Computed values

r2SCAN run on CsPuO4 (P21/c, No. 14) finished: formation energy = -2.4 eV/atom